First-principles data

Q: What does DFT (PBE) give for a (010)-oriented C54 TiGe₂ surface (Fddd) (6.5 Å slab)?
A: The N(E) within ~0.2 eV of E_F is 0.515 states/eV per atom.